Computed values

Calculations on ScCuZn₄ in Pmma, No. 51 with r2SCAN meta-GGA yield an electronic DOS at the Fermi energy of 0.43 per eV per atom. With r2SCAN meta-GGA, we obtain for LaNi₆Si₄ in P-6m2, No. 187 an electronic DOS at the Fermi energy of 0.54 per eV per atom. With r2SCAN meta-GGA, we obtain for Sc₆PdIn₃ in P2₁/m, No. 11 an electronic DOS at the Fermi energy of 0.74 per eV per atom. With r2SCAN meta-GGA, we obtain for La₂ScRh₄Ga₃ in P-4m2, No. 115 an electronic DOS at the Fermi energy of 0.63 per eV per atom. Calculations on Ti₂MnSi₂ in P4/mbm, No. 127 with r2SCAN meta-GGA yield an electronic DOS at the Fermi energy of 0.49 per eV per atom. With r2SCAN meta-GGA, we obtain for Ni2RhSn in C2/m an electronic DOS at the Fermi energy of 0.75 per eV per atom. With r2SCAN+rVV10, we obtain for ZrTaTe4 in P-3m1 an electronic DOS at the Fermi energy of 0.57 per eV per atom. With r2SCAN+rVV10, we obtain for InSn₂Sb in I-42d, No. 122 an electronic DOS at the Fermi energy of 0.015 per eV per atom. With r2SCAN meta-GGA, we obtain for La₅Ni₆ in Cmmm, No. 65 an electronic DOS at the Fermi energy of 0.88 per eV per atom. Calculations on Zr₂Ni₄Al₃ in Cmce, No. 64 with r2SCAN meta-GGA yield an electronic DOS at the Fermi energy of 0.77 per eV per atom. Calculations on Er₂Ni₂In in Cmmm, No. 65 with r2SCAN meta-GGA yield an electronic DOS at the Fermi energy of 0.49 per eV per atom. With r2SCAN meta-GGA, we obtain for Zr₄In₂N in I4₁/amd, No. 141 an electronic DOS at the Fermi energy of 0.42 per eV per atom. With r2SCAN+rVV10, we obtain for CsBa₂SnS₄ in Cmcm, No. 63 an electronic DOS at the Fermi energy of 0.052 per eV per atom. With r2SCAN meta-GGA, we obtain for Mg₂RuSi in P6₃/mmc, No. 194 an electronic DOS at the Fermi energy of 0.60 per eV per atom. Calculations on Na₂PaPuS₄ in P2/m, No. 10 with r2SCAN meta-GGA yield an electronic DOS at the Fermi energy of 0.32 per eV per atom. With r2SCAN+rVV10, we obtain for Hg3ZnSe4 in I-42m an electronic DOS at the Fermi energy of 0.002 per eV per atom. Calculations on Sr2BiGeS5 in Cmc21 with r2SCAN+rVV10 yield an electronic DOS at the Fermi energy of 0.039 per eV per atom. Calculations on Sr₂HfZrAs₄ in P2/m, No. 10 with r2SCAN meta-GGA yield an electronic DOS at the Fermi energy of 0.10 per eV per atom. Calculations on Mn₂Ni₃P in R-3m, No. 166 with r2SCAN meta-GGA yield an electronic DOS at the Fermi energy of 0.60 per eV per atom. Calculations on Ba₂AgBiO₆ in Fm-3m, No. 225 with r2SCAN meta-GGA yield an electronic DOS at the Fermi energy of 0.25 per eV per atom. With r2SCAN meta-GGA, we obtain for SrPt₂Zn₅ in Immm, No. 71 an electronic DOS at the Fermi energy of 0.42 per eV per atom. Calculations on BaSr₂Zn₂Ga₂ in R-3m, No. 166 with r2SCAN+rVV10 yield an electronic DOS at the Fermi energy of 0.65 per eV per atom. Calculations on ZrNb3V8 in P3m1 with r2SCAN meta-GGA yield an electronic DOS at the Fermi energy of 1.27 per eV per atom. With r2SCAN meta-GGA, we obtain for WMo₁₄Al in P4/mmm, No. 123 an electronic DOS at the Fermi energy of 0.48 per eV per atom.